## MoZn7 (space group Fm-3m)
r2SCAN with the coupling to phonons results
γ (r2SCAN): 6.55 mJ/(mol K²)

## LaMgNi2Ge2 (space group P-3m1)
r2SCAN with the coupling to phonons results
γ (r2SCAN): 18.87 mJ/(mol K²)